First-principles data

Boltzmann equation in PET-MAD, on a structure that the potential relaxed and DFT didn't, with Sn's mass set to 178.5 predicts that SnHfO₄ (space group Cmmm) (temperature: 300, mass of: Sn, mass: 178.5) has a wave-like tunneling fraction of κ_L at room temperature from the Boltzmann transport equation with a machine learning potential and one element's atomic mass altered of 0.68 %, a relative contribution of four-phonon processes to the scattering of heat-carrying modes at room temperature, from the Boltzmann transport equation with a machine-learned potential and one element's atomic mass modified of 3.9 %, a κ-weighted median phonon MFP at room temperature with mass substitution on one element (Boltzmann transport, ML force field) of 69.1 nm, an a-axis lattice thermal conductivity at room temperature (BTE, machine-learned potential, atomic mass of one element modified) of 27.71 W/(m·K), a κ_ph,b (300 K, BTE with an ML potential, modified mass for one atomic species) of 28.80 W/(m·K) and a lattice thermal conductivity along the c axis at room temperature (BTE, machine-learning potential) with the atomic mass of one element changed of 44.26 W/(m·K).